{"formula": "TiSn3S7Se", "sg": "R3m", "xc": "r²SCAN", "electron effective mass [m_e]": 0.58}
{"formula": "Li2YLuSeS3", "sg": "Pm", "xc": "r²SCAN", "remark": "doubtful", "electron effective mass [m_e]": 0.46}
{"formula": "Ga6BAs7", "sg": "R3m", "xc": "HSE", "electron effective mass [m_e]": 0.12}
{"formula": "ordered KBr0.2I0.8", "sg": "I4/mmm", "xc": "r²SCAN", "electron effective mass [m_e]": 0.36}
{"formula": "Sr3SSe2", "sg": "P-3m1", "xc": "GGA-PBEsol", "electron effective mass [m_e]": 0.38}
{"formula": "ordered WS1.5Te0.5", "sg": "Pm", "xc": "rVV10", "remark": "doubtful", "electron effective mass [m_e]": 0.57}
{"formula": "K3Ag2AuCl6", "sg": "C2/m", "xc": "GGA-PBEsol", "electron effective mass [m_e]": 0.64}
{"formula": "Al6P5As", "sg": "P3m1", "xc": "MS2", "electron effective mass [m_e]": 0.33}
{"formula": "CaZrGe2O7", "sg": "C2", "xc": "LDA", "electron effective mass [m_e]": 0.49}
{"formula": "ordered PbSe0.8Te0.2", "sg": "C2/m", "xc": "GGA-PBEsol", "remark": "doubtful: the gap is so narrow that the bands may be inverted", "electron effective mass [m_e]": 0.11}
{"formula": "Li2CdI4 (lithium cadmium iodide)", "sg": "C2/m", "xc": "r²SCAN", "remark": "doubtful", "electron effective mass [m_e]": 0.37}
{"formula": "Pb3MgGeTe5", "sg": "R3m", "xc": "rev-vdW-DF2", "remark": "doubtful: the cell isn't fully relaxed", "electron effective mass [m_e]": 0.14}
{"formula": "MgZn2CdSTe3", "sg": "Pm", "xc": "rMGGAC", "electron effective mass [m_e]": 0.23}
{"formula": "BaSrWMoO8", "sg": "I-4", "xc": "mBJ", "remark": "doubtful", "electron effective mass [m_e]": 6.05}
{"formula": "In3NbO4 (indium niobium oxide)", "sg": "Imm2", "xc": "AM05", "electron effective mass [m_e]": 0.65}
{"formula": "Mg3AlGaO6 (magnesium aluminum gallium oxide)", "sg": "R3m", "xc": "GGA-PBEsol", "electron effective mass [m_e]": 0.33}
{"formula": "Ag2Cu2TiTe4 (silver copper titanium telluride)", "sg": "I-42m", "xc": "GGA-PBEsol", "electron effective mass [m_e]": 1.06}
{"formula": "AlPS2Se2", "sg": "P1", "xc": "HSE", "electron effective mass [m_e]": 0.78}
{"formula": "SnBiSe3 (tin bismuth selenide)", "sg": "R-3", "xc": "r²SCAN+D3(BJ)", "remark": "doubtful: the gap is so narrow that the bands may be inverted", "electron effective mass [m_e]": 0.11}
{"formula": "LiK2BiI6 (lithium potassium bismuth iodide)", "sg": "R3", "xc": "GGA-PBEsol", "electron effective mass [m_e]": 0.66}
{"formula": "K2PdS2 (potassium palladium sulfide)", "sg": "Cmc21", "xc": "r²SCAN+rVV10", "electron effective mass [m_e]": 0.79}
{"formula": "AgGa2AsTe2", "sg": "I-4m2", "xc": "r²SCAN", "remark": "doubtful: the gap is so narrow that the bands may be inverted", "electron effective mass [m_e]": 0.04}
{"formula": "Ra2YBiO6 (radium yttrium bismuth oxide)", "sg": "C2/m", "xc": "GGA-PBEsol", "remark": "doubtful", "electron effective mass [m_e]": 0.37}
{"formula": "Ga3AlSb2As2", "sg": "Amm2", "xc": "r²SCAN", "electron effective mass [m_e]": 0.04}